When the initial uptake of MoO2Cl2 after the inhibitor butylphosphonic acid (100 Pa; a layer with a one-molecule gap in each cell wherever it stays) on TiN(100) (bare) versus OH-terminated a-HfO2 at 6.7 per nm² (precursor at 10 Pa) is calculated with transition-state theory on r2SCAN+rVV10 (no better than guessing on published processes) (remark: this method missed its lab check on sticking probabilities; first steps on ideal surfaces, not a film's selectivity; one patch of a glass that a learned potential made; the limits are for a further step that takes 1 s or no time; this approach missed its lab check on selectivity; uptake on HfO2 is rough; uptake on TiN(100) is rough), the lower limit of log10 of the uptake rate on TiN(100) over that on HfO2 at 250 °C is -5.0, the lower limit of log10 of the uptake rate on TiN(100) over that on HfO2 at 400 °C is -4.9, the lower limit of log10 of the uptake rate on TiN(100) over that on HfO2 at 550 °C is -4.4, the log10 of the TiN(100)/HfO2 uptake rate ratio, upper limit, at 250 °C is -2.2, the log10 of the TiN(100)/HfO2 uptake rate ratio, upper limit, at 400 °C is -1.9 and the log10 of the TiN(100)/HfO2 uptake rate ratio, upper limit, at 550 °C is -1.7.